RuIrCo (P3m1) | r²SCAN | computed band gap: 0.00 eV
HfAl12 (Fm-3m) | WC+SOC | DOS near EF (about ±0.4 eV): 0.433 states/eV per atom
Mn2CuSi (F-43m) | OFR2 (remark: doubtful: the cells may be in different spin or electronic states, so their differences needn't come from the stated change) | DOS near EF (about ±0.2 eV): 0.872 states/eV per atom | Fermi velocity averaged over the Fermi surface: 2.119 10⁵ m/s | degree of spin polarisation around EF: 19.83 % | maximum local spin moment: 2.605 μ_B
La6IrO12 (R-3), +2% biaxial strain in the (0001) plane | HSE06 (remark: doubtful: the run may have ended in a false, metastable or unconverged electronic or spin state) | strong-absorption edge at α = 10 × 10⁴ cm⁻¹: 1.537 eV | R(589 nm): 18.46 % | index of refraction n for 589 nm light: 1.952 | Im(ñ) at 589 nm: 0.928 | index of refraction n for 193 nm light: 2.530 | Im(ñ) at 193 nm: 0.972
C5H8NO3PS (P21/c) | r2SCAN+D3(BJ) (remark: without LO-TO splitting) | highest optical phonon frequency at Γ: 3219 1/cm
MnFeSn (Pnma) | GGA-PBEsol | cell parameter a: 5.281 Å | lattice parameter b: 4.161 Å | unit-cell edge length c: 7.915 Å | density: 8.764 g/cc | mean nearest-neighbor separation: 2.581 Å | minimum distance from Mn to its nearest neighbors: 2.576 Å
InGeP (P3m1), (0001) in-plane biaxial strain of -0.75% | HSE06 | volume: 24.5 Å³ per atom
potassium hexachlorotantalate(IV) (Fm-3m) | GGA-PBEsol | DOS near EF (about ±0.2 eV): 0.887 states/eV per atom
MAX-phase V2GaC, under uniaxial strain of -1% in the [1-100] direction | PBEsol+DMFT | long-time d-shell moment in the paramagnet (maximum over sites): 0.151 μ_B | largest instantaneous d-electron local moment: 1.792 μ_B | quasiparticle mass enhancement factor m*/mb: 1.214
FeSi2 (Cmce), -3% biaxial strain in the (010) plane | LDA | computed band gap: 0.82 eV; vs observed: FeSi2 (β, Cmce): band gap 0.83 eV (single crystal, indirect, p-type, extrapolated to 0 K, exciton binding energy of 12.6 meV assumed, optical absorption)
antiperovskite Li3SeH, (111) in-plane biaxial strain of +1% | SG4 | volume: 12.0 Å³ per atom
Mg4Sc5Ni (P4/mmm), under uniaxial strain of -1% in the [001] direction | MACE-MPA-0 (machine-learned potential) | E_strain: 0.134 meV atom⁻¹ | uniaxial stress σ (positive in tension): -0.186 GPa
BeCuGaSe3 (Cm), Cm chemical order, 57% hetero-pairs | PET-OMat-S+D3(BJ) (machine-learned potential) | GH: 32.61 GPa | E_VRH: 84.62 GPa | ω_max(Γ) of the simulation cell: 563.8 1/cm | E − E(Cm order, 71% unlike pairs): 29.02 meV atom⁻¹ | VRH Poisson's ratio: 0.298 | isotropic aggregate VP: 4.638 km/s
K2Na2PoTe (P4/nmm) | LDA | formation energy: -1.01 eV per atom
CoPd2Ni4 (R3m) | MACE-MPA-0 (machine-learned potential) | GH: 86.44 GPa | E_VRH: 225.9 GPa | C11: 329.2 GPa | C12: 143.2 GPa | C13: 114.3 GPa | C33: 351.4 GPa
ZrNbMnFe (F-43m) | HSE06 | DOS near EF (about ±0.2 eV): 0.251 states/eV per atom | Fermi velocity averaged over the Fermi surface: 5.354 10⁵ m/s
CaMgFeGa2 (P4/mmm) | PET-OMat-S (machine-learned potential) (remark: not the ground state) | C44: 2.00 GPa | VRH Poisson's ratio: 0.343
TcPt3O6 (Cmmm), (010) in-plane biaxial strain of -3% | HSE06 | DOS near EF (about ±0.2 eV): 0.194 states/eV per atom | E_strain: 28.97 meV atom⁻¹ | mean in-plane stress (negative in compression): -13.92 GPa
Fe2Pd8Co (C2/m) | MACE-MPA-0 (machine-learned potential) | volume: 14.6 Å³ per atom
ordered Si0.3Ge0.7 (I-4m2), under uniaxial strain of +0.8% in the [100] direction | GFN1-xTB (tight binding) | volume: 23.6 Å³ per atom
La4Pd3Rh (Cm), Cc order | PET-MAD-S 1.6 (machine-learned potential) | volume: 24.6 Å³ per atom
Nb3VAs4Te4 (C2) | r²SCAN | DOS near EF (about ±0.4 eV): 0.455 states/eV per atom | degree of spin polarisation around EF: 27.00 % | maximum local spin moment: 2.043 μ_B
Zr2Ti2CN3 (R3m), under uniaxial strain of -1.2% in the [0001] direction | CHGNet 0.3.0 (machine-learned potential) | E_strain: 0.851 meV atom⁻¹ | uniaxial stress σ (positive in tension): -2.012 GPa
CeNiPb (P63/mmc) | r²SCAN (remark: doubtful: so small a gap may close between the k-points) | strong-absorption edge at α = 10 × 10⁴ cm⁻¹: 0.288 eV | R(589 nm): 51.94 % | index of refraction n for 589 nm light: 2.839 | Im(ñ) at 589 nm: 2.982 | index of refraction n for 193 nm light: 1.391 | Im(ñ) at 193 nm: 2.292